DFT results

Within r2SCAN+rVV10, a neutral Pt-site vacancy (V<sub>Pt</sub>) (next to 8 Fe and 4 Ni) in tetragonal intermetallic Fe<sub>3</sub>Pt<sub>2</sub>Ni<sub>3</sub> (P4mm) (relative to the pure elements, supercell of 32 atoms) (remark: doubtful: it includes the strain energy of another functional's geometry) is found to have a defect formation energy of 3.03 eV. Within DFT-PBEsol, a neutral P-site vacancy (V<sub>P</sub>) (site 3 of 4) in trigonal As<sub>3</sub>In<sub>8</sub>P<sub>4</sub>Sb (P3m1) (relative to the pure elements, supercell of 48 atoms) is found to have a defect formation energy of 2.21 eV. Within r2SCAN+D3(BJ), a neutral Zr-site vacancy (V<sub>Zr</sub>) (14-fold site) in trigonal zirconium rhodium arsenide Zr<sub>6</sub>RhAs<sub>2</sub> (P31m) (relative to the pure elements, supercell of 27 atoms) is found to have a defect formation energy of 2.53 eV. A neutral Se-on-Ga antisite defect (Se<sub>Ga</sub>) (next to 1 Ga, 1 S and 2 Se) in a sheet of Ga<sub>2</sub>SSe (relative to the pure elements, supercell of 32 atoms) was studied in DFT-PBEsol, where its defect formation energy equals 2.86 eV. A neutral Br-site vacancy (V<sub>Br</sub>) (site 2 of 2) in monoclinic Br<sub>2</sub>ClHK<sub>4</sub> (P2/m) (relative to the pure elements, supercell of 32 atoms) was studied in DFT (r2SCAN), where its defect formation energy equals 4.56 eV. A neutral Bi-site vacancy (V<sub>Bi</sub>) (3-fold site) in trigonal gold bismuth antimonide Au<sub>3</sub>Bi<sub>5</sub>Sb (P31m) (relative to the pure elements, supercell of 27 atoms) was studied in SevenNet-l3i5 (machine-learned potential), where its defect formation energy equals 0.33 eV. A neutral O-site vacancy (V<sub>O</sub>) (next to 3 Ga and 1 Zn) in monoclinic magnesium zinc gallium oxide MgZnGa<sub>4</sub>O<sub>8</sub> (C2/m) (relative to the pure elements, supercell of 28 atoms) was studied in DFT (r2SCAN), where its defect formation energy equals 5.09 eV. Within hybrid DFT (HSE06), a neutral O-site vacancy (V<sub>O</sub>) (next to 1 Ti) in trigonal lead zirconium titanium oxide Pb<sub>3</sub>Zr<sub>2</sub>TiO<sub>9</sub> (P3m1) (relative to the pure elements, supercell of 30 atoms) (remark: doubtful: it includes the strain energy of another functional's geometry) is found to have a defect formation energy of 4.84 eV.